Simulation summary

According to DFT-HSE06, a substitutional carbon defect (C_Si) near the Al₂O₃-on-SiC interface (4H polytype, (0001) plane) (z = 5.9 Å on the 4H-SiC side of interface 1 (Si-face (0001) 4H-SiC against Al₂O₃), bonded to 4 C atoms) (remark: one site in one model; shallow levels aren't counted) has a stable charge across the gap of 4H-SiC of 0.00 e.

According to DFT-r2SCAN, Si on C's site near the interface of nitrided SiO2 on the polar faces of 4H-SiC (0.4 Å into the 4H-SiC from interface 2, the C face, (000-1), of 4H-SiC against nitrided SiO2, at a site bonded to 1 O + 3 Si) (remark: one site in one model; shallow levels aren't counted) has a stable charge across the gap of 4H-SiC of 0.00 e.